Computed values

| Crystal | System | Method | Remark | W 4f core-level shift from the average line within undefected single-layer WSe2 [eV] |
|---|---|---|---|---|
| amorphous HfO2 on monolayer WSe2 | W atom (bonded to 5 Se at 2.50 to 2.52 Å; 2.6 Å from the defect's centre; 3.1 Å into the monolayer WSe2 from the other interface) at a Se vacancy (charge -1; spin moment 1 μB; 1.6 Å into the monolayer WSe2 from the interface) in a stack | PBEsol ΔSCF on HSE06+D3(BJ) geometries | atoms' shifts narrowly missed their lab check; one small model of the interface; the mean of any spin-split line | -0.68 |